Relaxed structures from a DFT study of these cases:
- an O vacancy near the interface of amorphous Al2O3 on amorphous InGaZn4O7
- an O vacancy with 2 N in place of 2 O beside it near the interface of amorphous Al2O3 on amorphous InGaZn4O7

They can include metastable forms and reference structures, such as a clean host or a free molecule. Learned potentials proposed many of the starting structures, and made any amorphous part.

A periodic cell (Al52Ga11In11N2O152Zn44, charge +4, net moment 2 μB), relaxed in HSE06:
272
Lattice="11 0 0 0 11 0 0 0 25.5228" pbc="T T T"
Al 3.625 1.357 0.025
Zn 3.559 4.38 0.051
Zn 0.56 1.345 0.19
O 5.521 3.914 0.171
O 8.561 7.755 0.163
Al 10.7 4.576 0.345
Zn 2.229 7.01 0.404
Zn 10.512 7.908 0.429
Zn 5.099 8.653 0.373
Ga 6.638 0.495 0.498
O 6.986 9.723 0.564
In 7.577 5.828 0.684
O 3.213 8.863 0.765
Zn 8.614 2.308 1.385
O 2.996 5.611 1.411
O 6.024 7.206 1.407
O 3.932 1.897 1.681
O 10.43 1.57 1.81
O 6.861 1.371 2.092
O 7.775 3.982 2.063
O 10.874 4.469 2.132
O 0.893 7.606 2.081
In 7.745 8.452 2.105
In 5.732 3.202 2.242
Zn 4.47 6.529 2.346
Zn 1.369 5.693 2.56
O 8.679 6.597 2.558
Zn 2.389 8.91 2.596
Zn 10.689 10.898 2.734
O 9.542 9.353 2.93
Ga 3.067 0.976 3.037
O 1.681 10.7 3.001
Zn 0.336 2.781 3.157
O 4.899 4.885 3.272
Zn 10.49 7.682 3.49
In 8.952 4.816 3.623
O 3.815 7.92 3.595
O 6.97 9.591 3.627
O 4.399 0.01 3.834
Zn 6.313 0.635 3.826
O 2.169 2.418 3.861
O 5.496 2.54 4.354
O 1.979 5.455 4.43
Zn 5.286 8.97 4.408
In 3.486 3.863 4.567
Ga 8.661 10.009 4.573
O 10.302 0.165 4.75
O 10.218 3.388 4.708
Zn 5.785 5.734 4.784
O 0.957 8.399 4.822
O 9.969 6.328 5.011
Zn 2.632 7.303 5.034
Zn 1.097 10.349 5.004
O 7.685 0.436 5.318
O 7.592 5.007 5.268
O 6.374 7.376 5.522
Zn 4.274 0.483 5.718
In 0.399 4.86 5.707
Zn 9.387 1.57 5.841
O 8.938 8.653 5.8
Ga 8.151 6.872 5.861
O 4.649 4.665 6.046
In 6.43 3.246 6.143
O 2.395 0.215 6.183
O 5.096 9.748 6.198
In 10.788 7.994 6.529
Zn 1.417 1.722 6.695
O 1.779 3.601 6.705
O 3.262 7.729 6.808
Zn 6.66 10.792 6.87
O 5.381 1.465 7.042
O 8.15 2.427 7.121
Zn 5.295 8.077 7.134
O 0.56 6.191 7.393
Zn 2.786 9.595 7.425
O 10.714 1.489 7.529
O 0.804 9.349 7.639
O 8.687 6.872 7.705
Zn 4.661 5.124 7.917
O 6.22 4.031 8.196
Zn 2.314 6.83 8.189
Zn 9.652 2.833 8.44
Zn 4.18 1.205 8.542
Ga 1.932 3.818 8.541
O 5.592 6.77 8.511
O 6.848 9.738 8.47
Zn 0.081 10.862 8.531
Zn 6.898 2.283 8.699
Zn 7.284 5.644 8.685
Zn 10.242 5.739 8.849
O 3.828 10.33 8.931
O 2.65 2.231 9.086
O 3.095 5.141 9.081
In 8.331 8.471 9.082
O 8.785 4.482 9.201
O 0.38 4.039 9.466
O 9.525 10.107 9.631
O 5.638 1.407 9.946
O 2.419 7.733 9.858
Zn 5.702 10.256 10.02
O 8.563 2.036 10.066
O 1.178 0.001 10.204
O 10.372 7.089 10.252
O 7.548 7.09 10.432
Zn 5.571 7.32 10.359
Ga 8.511 0.314 10.682
In 2.856 9.652 10.683
Ga 8.39 3.753 10.863
Ga 1.033 7.289 10.9
In 2.09 1.712 11.006
Zn 3.546 5.186 11.016
O 4.766 8.889 11.192
Zn 10.816 9.978 11.188
Ga 5.422 2.438 11.411
O 6.658 3.819 11.428
Zn 0.329 4.385 11.394
O 7.142 10.405 11.366
O 3.787 3.324 11.731
Zn 8.97 6.906 11.776
O 9.502 4.859 11.851
O 4.95 6.165 11.943
O 3.274 0.344 12.01
O 1.673 5.806 11.976
O 1.108 8.788 11.968
O 9.68 0.232 12.14
O 0.636 2.614 12.211
Zn 6.434 5.247 12.764
Zn 4.815 7.946 12.893
O 9.293 8.464 12.904
Ga 10.127 1.727 13.018
Zn 7.779 9.647 13.004
O 5.569 1.557 13.127
O 8.552 2.668 13.241
Al 3.995 0.695 13.55
Al 1.982 6.431 13.622
Zn 0.021 8.742 13.623
Zn 4.192 3.567 13.717
O 3.061 7.793 13.732
Zn 9.232 4.575 13.779
O 7.911 6.021 13.793
O 6.344 8.416 14.092
Ga 7.037 2.151 14.173
Zn 1.375 2.682 14.225
O 3.175 2.039 14.346
O 6.114 3.901 14.349
O 0.006 1.313 14.53
O 10.918 4.105 14.535
N 3.117 5.195 14.535
O 0.535 6.933 14.466
O 4.167 10.169 14.513
O 7.172 10.825 14.585
O 1.231 9.781 14.801
Al 7.399 7.246 14.98
Al 2.815 9.017 14.957
Al 5.8 9.839 15.242
Al 0.245 0 15.606
N 3.32 5.399 15.762
O 7.78 1.919 15.926
Al 10.633 7.031 15.925
O 8.934 7.706 15.95
O 9.595 10.366 15.922
Al 6.198 4.551 16.026
Al 8.054 0.21 16.063
O 6.301 6.335 16.079
Al 10.955 3.976 16.249
O 1.588 3.187 16.405
O 4.886 3.318 16.525
O 2.988 8.21 16.533
O 5.439 0.184 16.622
O 6.427 8.879 16.648
Al 3.212 3.752 16.799
O 10.344 5.571 16.812
O 7.712 4.281 16.881
O 0.186 8.313 17.034
O 0.766 0.482 17.136
Al 9.544 9.037 17.078
O 10.007 3.045 17.326
Al 5.081 1.714 17.422
Al 3.368 6.438 17.525
Al 8.152 2.643 17.568
Al 1.486 1.89 17.686
Al 8.791 5.394 17.719
Al 6.312 7.402 17.728
Al 1.787 8.652 17.846
O 7.776 10.896 17.79
O 3.298 1.64 17.9
Al 6.126 10.193 18.011
O 3.029 4.728 18.18
O 6.423 2.454 18.345
O 4.942 6.454 18.36
O 7.755 6.615 18.44
O 2.257 7.168 18.624
O 9.475 9.446 18.76
O 2.272 10.05 18.783
O 8.932 1.874 19.038
O 5.782 8.773 19.003
O 1.132 2.876 19.078
O 5.153 0.294 19.241
Al 10.266 3.093 19.226
O 9.155 4.571 19.245
Al 8.996 0.142 19.311
Al 3.361 0.362 19.254
Al 5.866 3.151 19.841
Al 2.52 4.156 19.815
O 6.464 4.781 20.094
O 1.056 5.309 20.107
Al 5.145 5.953 20.084
O 0.72 8.445 20.111
Al 9.997 8.523 20.128
O 4.053 3.09 20.161
Al 8.125 5.654 20.248
O 10.707 0.272 20.288
Al 1.943 6.968 20.368
Al 1.199 10.159 20.449
O 9.229 7.051 20.467
Al 4.975 8.647 20.583
O 7.777 10.8 20.573
O 3.544 5.582 20.662
O 2.483 0.408 20.776
Al 6.163 0.378 20.938
O 10.496 3.044 21.03
O 3.258 8.327 20.962
O 6.023 2.106 21.229
O 5.832 7.184 21.155
Al 0.49 4.418 21.486
O 5.25 10.025 21.596
Al 10.756 1.428 21.718
O 9.555 9.207 21.688
Al 4.367 2.618 21.908
O 2.161 3.805 21.936
O 8.38 5.574 22.07
O 1.805 6.654 22.153
Al 9.019 7.315 22.232
Al 8.416 10.473 22.265
O 0.962 10.089 22.359
O 9.234 1.12 22.538
Al 3.28 5.354 22.535
Al 2.374 0.325 22.586
O 4 1.13 22.75
O 4.722 4.106 22.823
Al 2.954 8.075 22.758
O 1.111 1.637 22.914
O 6.83 0.31 22.952
O 10.755 4.844 23.018
O 7.611 7.986 22.982
O 4.206 6.841 23.137
Al 5.967 7.238 23.093
O 10.437 7.506 23.288
O 7.546 3.393 23.407
Al 8.935 4.598 23.395
Al 10.626 9.323 23.398
Al 5.059 10.549 23.384
Al 7.885 1.669 23.539
O 3.257 9.845 23.467
Al 0.814 6.366 23.689
Al 1.664 3.266 23.759
O 8.967 9.952 23.922
Al 6.046 4.246 24.023
O 2.266 5.066 24.053
O 5.735 8.879 24.068
O 6.552 5.905 24.202
O 1.939 7.868 24.232
Al 7.7 8.893 24.564
O 3.064 2.739 24.7
Al 2.125 9.583 25.006
O 5.048 0.414 25.068
O 0.423 3.168 25.09
O 0.308 9.547 25.092
O 9.072 4.724 25.165
O 7.997 1.468 25.254
O 0.35 6.149 25.44
O 2.179 0.339 25.46
